Computed values

With the study of a defect (r2SCAN, against HSE06's band edges, with one trapped carrier's self-interaction removed), we obtain for a Ge<sub>V</sub> center in O12 Sn1 V4 (C2, #5) a defect formation energy E<sub>f</sub> (E<sub>F</sub> at midgap, most favorable chemical potentials) of 1.49 eV.
Calculations on interstitial Mg in HgCd3S4 (P-43m) with the study of a defect (r2SCAN+rVV10, against HSE06's band edges) yield a defect formation energy E<sub>f</sub> (E<sub>F</sub> at midgap, most favorable chemical potentials) of 1.03 eV and a ΔE<sub>f</sub> of the interstitial (E<sub>F</sub> at mid-gap, μ of the pure element) of -1.88 eV.